CO* on Al-terminated Ni2Al3(10-11); rev-vdW-DF2; ΔE_ZPE,ads: 0.04 eV; adsorbate net charge from Bader charge analysis: -2.94 e; ΔWF on adsorption, 1.21 nm² per adsorbate: 0.21 eV; highest-frequency harmonic mode of the adsorbate: 886 cm⁻¹